Compound; Space group; Functional; Result
AlPt₃Mn; C2/c, no. 15; DFT-r2SCAN; "states at the Fermi level per eV per atom of its element (Mn 3d) 0.22; states at the Fermi level per eV per atom of its element (Pt 5d) 0.27; states at the Fermi level per eV per atom of its element (Al 3p) 0.24"
Ba3Ca2Sb4; C2/m; r²SCAN+rVV10; "states at the Fermi level per eV per atom of its element (Ba 5d) 0.052; states at the Fermi level per eV per atom of its element (Ca 3d) 0.021; states at the Fermi level per eV per atom of its element (Sb 5s) 0.007; states at the Fermi level per eV per atom of its element (Sb 5p) 0.075"
Co2MoAl; P4/mmm; DFT-r2SCAN; "states at the Fermi level per eV per atom of its element (Co 3d) 0.30; states at the Fermi level per eV per atom of its element (Mo 4d) 0.50; states at the Fermi level per eV per atom of its element (Al 3p) 0.080"
PtRh₅Ni₂; I4/mmm, no. 139; DFT-r2SCAN; "states at the Fermi level per eV per atom of its element (Ni 3d) 0.77; states at the Fermi level per eV per atom of its element (Rh 4d) 1.01; states at the Fermi level per eV per atom of its element (Pt 5d) 0.62"
Ni₃Co₅; Cmmm, no. 65; DFT-r2SCAN; "states at the Fermi level per eV per atom of its element (Co 3d) 0.88; states at the Fermi level per eV per atom of its element (Ni 3d) 0.55"
InAgPtPd; F-43m, no. 216; DFT-r2SCAN; "states at the Fermi level per eV per atom of its element (Pd 4d) 0.30; states at the Fermi level per eV per atom of its element (Pt 5d) 0.33; states at the Fermi level per eV per atom of its element (Ag 4d) 0.063; states at the Fermi level per eV per atom of its element (In 5s) 0.071; states at the Fermi level per eV per atom of its element (In 5p) 0.43"
Cu₆La₆O₁₇; P312, no. 149; DFT-r2SCAN; "states at the Fermi level per eV per atom of its element (La 5d) 0.014; states at the Fermi level per eV per atom of its element (La 4f) 0.009; states at the Fermi level per eV per atom of its element (Cu 3d) 0.28; states at the Fermi level per eV per atom of its element (O 2p) 0.12"
HoCrB4; Pbam; DFT-r2SCAN; "states at the Fermi level per eV per atom of its element (Ho 5d) 0.075; states at the Fermi level per eV per atom of its element (Cr 3d) 0.098; states at the Fermi level per eV per atom of its element (B 2p) 0.011"